DFT results

Crystal	Space group	Method	Lowest zone-centre optic mode frequency (negative when imaginary) [cm⁻¹]
TiPdNiAl	F-43m, #216	EAM (force field)	139.4
Ca2BiF	P4/nmm, #129	optB88-vdW	50.49
LaYNi2Ge4	Amm2, #38	DFT (PBEsol)	61.45
HfTi3Pd2	P4mm, #99	DFT (PBEsol)	90.25
Pd2Au2Ag3	C2/m	EAM (force field)	71.31
IrCo2Ni2Al5	P4mm, #99	PET-OMat-S (machine-learned potential)	80.01
NbMo	Fd-3m, #227	PET-OMat-S (machine-learned potential)	197.3
Sc4InGeC2	P-6m2, #187	DFT (PBEsol)	61.30
HgZn2S2Se	P3m1	DFT (PBEsol)	31.69
Bi2STeI2	Pm, #6	rVV10	37.68
WPt2Cu	P4/mmm, #123	DFT (PBEsol)	101.3
ZrPtCuAl	F-43m, #216	PET-OMAD-S (machine-learned potential)	74.18
K2SrZn2S4	C2/m, #12	DFT (PBEsol)	57.05
Mg2CdZn2Se5	I-4m2, #119	PET-OMat-S (machine-learned potential)	41.49
V2TiMoO8	Immm, #71	CHGNet 0.3.0 (machine-learned potential)	40.78
ZrMnGe2	P4/nmm, #129	PET-OMat-S (machine-learned potential)	98.90